DFT results

compound, symmetry, functional, remark, highest Γ-point phonon frequency [cm^-1]
Pb₂SiC, "P3m1, no. 156", PBEsol, without LO-TO splitting, 774